First-principles data

NiMn2S4 (Fd-3m, no. 227)
functional: r²SCAN
formation energy: -0.83 eV per atom

HfBeSi(11-24) (P6_3/mmc, no. 194)
functional: r²SCAN
surface energy: 2.19 J/m²

Ag18RhN6Se5O18 (P1)
functional: r²SCAN
net magnetic moment: 0.00 μB per atom

W24Mo7Sn(331) (Fm-3m, no. 225)
functional: r²SCAN
surface energy: 3.40 J/m²

orthorhombic LaYO3 (Pnma, no. 62)
functional: a search for hops corrected in HSE06 (with a learned potential, which alone relaxed some or all structures)
migration barrier for interstitial H along the easiest path, by HSE06: 0.342 eV

TaRhGa (Pnma)
functional: r²SCAN
formation energy: -0.48 eV per atom

BaLa7Mg5Nb3O24 (P1)
functional: HSE06
volume: 12.7 Å³ per atom

Cu2CdO4 (I4_1/a, no. 88)
functional: r2SCAN, without spin-orbit coupling, over all directions
mean electron effective mass: 1.99 electron masses

Pd2S3 (Pmmn, no. 59), neutral Pd vacancy, Pd-rich
functional: r2SCAN+rVV10
formation energy: 1.52 eV

Li3GdBr6 (C2, no. 5)
functional: r2SCAN+rVV10
bulk modulus: 20 GPa

Zr3Ni6Al2 (Im-3m, no. 229)
functional: r²SCAN
shear modulus: 82 GPa
Young's modulus: 209 GPa

Y3C(010) (Immm, no. 71)
functional: vdW-DF3-opt2
work function: 3.02 eV

Sr15In16SnO40 (P1, no. 1)
functional: r2SCANh
volume: 15.6 Å³ per atom

AlGeO3 (P-31m, no. 162)
functional: HSE06
calculated least direct gap: 5.04 eV
density: 4.21 g/cm³
energy above competing phases: 6 meV/atom

Ag2GaAlSe4 (I-4)
functional: DD-RSH-CAM with spin-orbit coupling
calculated excess of the least direct gap over the band gap by DD-RSH-CAM: 0.00 eV

Sr2NiRh3 (R-3m, no. 166)
functional: r²SCAN
bulk modulus: 106 GPa